Simulation summary

| formula | symmetry | method | remark | electron effective mass [electron masses] |
|---|---|---|---|---|
| YCuSTe | R-3m | LDA | - | 0.47 |
| ZrRuFeSi | F-43m | HLE17 | doubtful: the gap is so narrow that the bands may be inverted | 0.52 |
| La2YF3At6 | Cm | rVV10 | doubtful | 1.07 |
| Na2RaSiS4 | I-42m | r2SCAN+D3(BJ) | - | 0.48 |
| CaMgRb2I6 | Pm | r2SCAN+rVV10 | - | 0.45 |
| BaZrSi2O7 | C2 | BLYP | - | 2.57 |
| Ga2Al3P4As | Imm2 | r2SCAN+D4 | doubtful | 0.37 |
| ordered Mg0.25Zn0.5Cd0.25S0.25Te0.75 | Pm | r²SCAN | - | 0.16 |
| BaVAsO6 | P312 | r2SCAN+D3(BJ) | - | 1.11 |
| Au2HgSiS3Te | Cm | r²SCAN | doubtful | 0.48 |
| LaPtAsO6 | P312 | HISS | - | 2.90 |
| Be2Zn3STe4 | R3m | HSE06 | - | 0.24 |
| ordered Cs2Se0.5Te0.5 | R-3m | PBEsol | - | 0.32 |
| CdBi2HfO6 | R3 | HSE06 | - | 0.77 |
| RbTlSe | R3m | AM05 | - | 0.59 |
| Cs2PdTe2 | Immm | mBEEF | - | 0.67 |
| gallium niobate | Pnc2 | r2SCAN+D3(BJ)-ATM | doubtful | 2.57 |
| B4NP2As | Pmm2 | TM | doubtful: the gap is so narrow that the bands may be inverted | 0.30 |
| Y4AlGa3O12 | P-1 | HISS | - | 0.50 |
| Zn6S2SeTe3 | P3m1 | PBEsol | doubtful: the gap is so narrow that the bands may be inverted | 0.10 |
| Cd6S3Se2Te | P-4m2 | r²SCAN | - | 0.11 |
| AgGaSe2O8 | C2/m | TASK | - | 0.50 |
| Ca2H2BrI | P4mm | PBEsol | - | 0.58 |
| Lu2Zn2AsSbO2 | P4mm | PBEsol | doubtful | 0.18 |
| SrCa4CdS6 | C2/m | r²SCAN | doubtful | 0.47 |
| RbIrS2 | R-3m | SOGGA | - | 0.35 |
| CsLi2Sb | Amm2 | LDA | - | 0.23 |
| ordered NaCl0.5I0.5 | I-42d | LDA | - | 0.38 |
| Li2BiSbSe4 | P2/m | PBEsol | - | 0.17 |
| Cd2HgZnTe4 | Amm2 | r²SCAN | - | 0.06 |
| Ga3Al2As4Sb | R3m | TM | doubtful: the cell isn't fully relaxed | 0.07 |
| PbCaS2 | R-3m | LDA | - | 0.26 |